First-principles data

According to optB88-vdW//r2SCAN+rVV10, the reaction [C2H5S2]* + Ru(EtCp)2 → EtCp* + [C2H5S2]Ru(EtCp)* (Ru(EtCp)2 = bis(ethylcyclopentadienyl)ruthenium) at a full inhibitor layer of 1,2-ethanedithiol (bound by ethanedithiol → C2H5S2* + ½ H2; 3.4 per nm²), less one molecule per cell, on TiN(100) (clean surface) (cell footprint 1.78 nm²) (remark: not checked against measurements; other bonds change too; the reference layer relaxed to a lower form) has a reaction energy (from the separated reactants to the adsorbed products) of -0.04 eV.

At the transition-state theory on ωB97M-V//r2SCAN+rVV10 level, the reaction O-[C3H9Si]* + Mo(MeCp)(CO)2(NO) → O-Mo(CO)2(NO)* + [C3H9Si]MeCp (Mo(MeCp)(CO)2(NO) = dicarbonyl(methylcyclopentadienyl)(nitrosyl)molybdenum) at a full inhibitor layer of (dimethylamino)trimethylsilane (bound by SiMe3(NMe2) + H* → SiC3H9* + C2H7N; 2.8 per nm²) on a-SiO2 with an OH site density of 4.1 sites/nm² (in-plane cell area 1.45 nm², pressure of the gas 10 Pa) (remark: not checked against measurements; from a constrained structure, not a true saddle; one patch of a glass that a learned potential made; the final products' energy is unknown; the slab has a lower form; with estimated vibrations) shows a log10 of the net rate per site in s⁻¹, ignoring competing reactions (150 °C) of -43.9, a log10 of the net rate per site in s⁻¹, ignoring competing reactions (250 °C) of -35.7 and a log10 of the net rate per site in s⁻¹, ignoring competing reactions (350 °C) of -30.2.

According to optB88-vdW//r2SCAN+rVV10, the reaction MoO2Cl2 → MoO2Cl2* (between the inhibitors) at a full inhibitor layer of ethanol (bound by EtOH → C2H5O* + ½ H2; 6.7 per nm²), less one molecule per cell, on bare W(110) (1.48 nm² cell) (remark: not checked against measurements; the adsorbed precursor is ionized, so this holds only at about one per cell; the inhibitors move aside, over an unknown barrier; the reference layer relaxed to a lower form; the top may be a constrained point on the way into the layer) has an activation barrier (from the adsorbed state) of 0.43 eV.

According to ωB97M-V//r2SCAN+rVV10, the reaction O-H* + HfCl4 → O-HfCl3* + HCl at a full inhibitor layer of aniline (bound by aniline + NH2* → C6H6N* + NH3; 3.8 per nm²) on aminated m-HfO2(001) (3.8 μ-NH2 and 3.8 μ-OH per nm²) (cell footprint 1.06 nm²) (remark: not checked against measurements; from a constrained structure, not a true saddle; the slab has a lower form; the true top may be higher) has a transition-state energy (relative to the separated reactants) of 1.21 eV, an activation barrier (from the adsorbed state) of 2.44 eV and a shift of the transition-state energy by the inhibitor (inhibited less uninhibited surface, each at its best site) of 2.58 eV.

According to r2SCAN+rVV10, the reaction C5H14NSi* → CH2* + C4H12NSi* at a full inhibitor layer of (dimethylamino)trimethylsilane (bound by SiMe3(NMe2) → SiC5H14N* + ½ H2; 2.0 per nm²) on clean rhodium (111) surface (cell footprint 0.99 nm²) (remark: this method missed its lab check on layers' densities and losses; r2SCAN+rVV10's magnetism here may be an artefact; the products may lie far above their lowest places) has a reaction energy (to the adsorbed products) of -0.42 eV.

At the HSE06-D3(BJ)//r2SCAN+rVV10 level, the reaction N-H* + RuCp2 → N-Ru(C5H5)* + CpH (RuCp2 = bis(cyclopentadienyl)ruthenium) on non-crystalline Si3N4 with areal densities of 4.3 F and 4.3 NH per square nanometre (cell footprint 1.16 nm²) (remark: r2SCAN+rVV10 missed its lab check on barriers; a higher saddle may lie on the way; its edge-sharing tetrahedra may be unusually reactive; one patch of a glass that a learned potential made; the slab has a lower form) shows an activation barrier (from the adsorbed state) of 2.67 eV and a transition-state energy (relative to the separated reactants) of 1.90 eV.

According to transition-state theory on rev-vdW-DF2//r2SCAN+rVV10, triisobutylaluminium adsorbed on a full inhibitor layer of aniline (bound by aniline → C6H6N* + ½ H2; 1.9 per nm²), less one molecule per cell, on clean ruthenium (0001) surface (cell footprint 1.57 nm²) (remark: not checked against measurements; with estimated vibrations) has a Arrhenius activation energy of molecular desorption (250 °C) of 2.04 eV, a log10 of the rate constant of molecular desorption in s⁻¹ (150 °C) of -4.8, a log10 of the rate constant of molecular desorption in s⁻¹ (250 °C) of -0.1 and a log10 of the rate constant of molecular desorption in s⁻¹ (350 °C) of 3.0.

According to r2SCAN+rVV10, the reaction Ru(PhEt)(Et-chd) → Ru(PhEt)* + Et-chd* (Ru(PhEt)(Et-chd) = (1-ethyl-1,4-cyclohexadiene)(ethylbenzene)ruthenium) on clean copper (111) surface (cell footprint 1.48 nm²) (remark: not checked against measurements) has a reaction energy (from the separated reactants to the adsorbed products) of -1.99 eV.

At the transition-state theory on r2SCAN+rVV10 level, the reaction O-H* + Mo(MeCp)(CO)2(NO) → O-Mo(CO)2(NO)* + MeCpH (Mo(MeCp)(CO)2(NO) = dicarbonyl(methylcyclopentadienyl)(nitrosyl)molybdenum) on amorphous MoO3 with 4.1 OH/nm² (model of the native oxide on Mo) (in-plane cell area 1.46 nm², pressure of the gas 10 Pa) (remark: this method missed its lab check on sticking probabilities; a higher saddle may lie on the way; a lower path may exist; a spin crossing wasn't calculated; one patch of a glass that a learned potential made; with estimated vibrations) shows a log10 of the prefactor of the reaction from the adsorbed state in s⁻¹ (250 °C) of 12.0 and a log10 of the rate constant of the reaction from the adsorbed state in s⁻¹ (250 °C) of 0.6.

At the transition-state theory on rev-vdW-DF2//r2SCAN+rVV10 level, bis(dimethylamino)dimethylsilane adsorbed on bare c-TaN(100) (distorted) (cell footprint 1.54 nm²) (remark: not checked against measurements; a structure isn't fully relaxed; its electronic state is in doubt; the ideal slab's distortion is peculiar to this cell) shows a Arrhenius activation energy of molecular desorption (250 °C) of 1.95 eV, a log10 of the rate constant of molecular desorption in s⁻¹ (150 °C) of -1.1, a log10 of the rate constant of molecular desorption in s⁻¹ (250 °C) of 3.3, a log10 of the rate constant of molecular desorption in s⁻¹ (350 °C) of 6.3 and a log10 of the rate constant of molecular desorption in s⁻¹ (450 °C) of 8.5.